compound & symmetry & method & result \\
\hline
Sc4C2SbSe & P-6m2 & DFT (r2SCAN) & field gradient Vzz (C) 0.33 ×10²¹ V/m²; field gradient's asymmetry (C) 0.00; field gradient Vzz (Sb) -34.6 ×10²¹ V/m²; field gradient's asymmetry (Sb) 0.00; quadrupole coupling size (Sb) 455 MHz; highest NQR line (Sb) 136 MHz \\
orthorhombic Ba$_{4}$AuZn$_{2}$ intermetallic & Cmcm, no. 63 & DFT (r2SCAN) & field gradient Vzz (Zn) -4.48 ×10²¹ V/m²; field gradient's asymmetry (Zn) 0.97; quadrupole coupling size (Zn) 13.2 MHz; highest NQR line (Zn) 3.51 MHz \\